Computed values

BaTeO4 (barium tellurate) [Pbcn]
functional: r2SCAN+SOC
SOC-induced valence-band spin splitting: 0.00 meV
valence-band spin-splitting coefficient α: 0.00 eV Å
conduction-band spin splitting Δc: 0.00 meV
conduction band spin splitting parameter αc: 0.00 eV Å

S [Fddd]
functional: r2SCAN+rVV10
energy offset between the first and second valence bands: 0.44 eV

C4H8N10O2 [P-1]
functional: r2SCAN+rVV10
N 2p orbital occupancy per atom: 3.4
N 2p-band center vs. VBM (occupied states): -5.44 eV

Rb3Pm2ErO6 [C2/m]
functional: r²SCAN
mean Rb Bader volume: 23.6 Å^3
mean Pm Bader volume: 16.6 Å^3
mean Er Bader volume: 13.2 Å^3
mean O Bader volume: 16.2 Å^3

Ti2BiN [P63/mmc]
functional: r²SCAN
ε2 at 3 eV excluding the intraband (Drude) term: 12
ε2 at 5 eV excluding the intraband (Drude) term: 11

YHfCu [I4/mmm]
functional: r²SCAN
resistivity × MFP, worst axis: 65.6 ×10⁻¹⁶ Ω m²

C10H8Cl3N3OS [P-1]
functional: r2SCAN+SOC
r2SCAN Eg w/ SOC: 1.66 eV

VSnSb [Fmmm]
functional: r²SCAN
V 3d orbital occupancy per atom: 4.0
centroid of the occupied V 3d PDOS (EF = 0): -1.91 eV
Sn 5s orbital occupancy per atom: 1.5
centroid of the occupied Sn 5s PDOS (EF = 0): -7.32 eV
Sn 5p orbital occupancy per atom: 2.7
centroid of the occupied Sn 5p PDOS (EF = 0): -3.41 eV

Pu2Br4F [R-3m]
functional: r2SCAN+U
⟨q_Bader⟩(Pu): 1.85 e
⟨q_Bader⟩(Br): -0.73 e
⟨q_Bader⟩(F): -0.79 e

La6MgCu2 [Immm]
functional: r²SCAN
plasma energy: 1.87 eV
RMS Fermi velocity: 1.97 ×10⁵ m/s
ρ0 × λ: 29.7 ×10⁻¹⁶ Ω m²
smallest intraband plasma frequency: 1.77 eV
maximum plasma frequency: 1.99 eV
electrical resistivity times electron mean free path (ρ·λ) for transport along the best axis: 27.1 ×10⁻¹⁶ Ω m²

Sr2BiF8 [Immm]
functional: r²SCAN
ε2 at 0.5 eV excluding the intraband (Drude) term: 0.00
ε2 at 0.75 eV excluding the intraband (Drude) term: 0.00
ε2 at 1 eV excluding the intraband (Drude) term: 0.00
ε2 at 1.25 eV excluding the intraband (Drude) term: 0.01
ε2 at 1.5 eV excluding the intraband (Drude) term: 1.2
ε2 at 2 eV excluding the intraband (Drude) term: 0.89

RuRhCuGe [F-43m]
functional: r²SCAN
remark: metallic, and in good metals electrons carry most of the heat
ratio of bulk to shear moduli (K/G): 2.46
longitudinal sound velocity: 5.78 km/s
shear-wave speed cs: 2.97 km/s
average sound velocity: 3.32 km/s
Debye temperature: 420 K
minimum lattice contribution to the thermal conductivity: 1.2 W m-1 K-1

Sr2PtCuN [P4/mmm]
functional: r²SCAN
R at λ = 450 nm: 47 %
R at λ = 550 nm: 44 %
R at λ = 633 nm: 42 %
R at λ = 650 nm: 42 %

Mn2NbGa [Fm-3m]
functional: r²SCAN
magnetic polarization J: 1.08 T
spin polarisation P(EF): 4 %

C6H4Cl2CuN2S [P2_1/m]
functional: r2SCAN+rVV10
nearest-neighbour C–H distance: 1.08 Å
nearest-neighbour C–N distance: 1.35 Å
nearest-neighbour N–S distance: 1.62 Å
nearest-neighbour Cu–N distance: 2.03 Å
nearest-neighbour Cu–Cl distance: 2.28 Å

Li2CaThS4 [P2/m]
functional: HSE
calculated Eg^dir: 2.96 eV
bandgap calculated with spin–orbit coupling (SOC): 2.95 eV
calculated Eg^dir (with SOC): 2.95 eV